Calculations on a (111)-oriented surface of cubic Nb (space group Fd-3m, no. 227) (15.4 Å film) with vdW-DF2 (remark: doubtful) yield a density of states N(E) averaged over approximately EF ± 0.2 eV of 1.004 states/eV per atom.
Calculations on a neutral Zr-on-Ir antisite defect (site 1 of 2) in tetragonal ZrTaIr6 (space group P4/mmm, no. 123) (32-atom cell) with r²SCAN yield an average outward breathing displacement of the defect's nearest neighbours of 0.047 angstrom and a maximum host-atom displacement of 0.138 angstrom.